Within r2SCAN, LiMgAs (lithium magnesium arsenide) [F4̄3m] is found to have a position of the strongest Raman peak of 327 1/cm, a percentage share of the strongest Raman line in the spectrum's area of 93, a scattering efficiency of the most intense Raman band of 140 ×10⁻⁹ per cm per sr, a Raman efficiency summed over all modes of 150 ×10⁻⁹ per cm per sr and a mean optical dielectric constant of 6.81.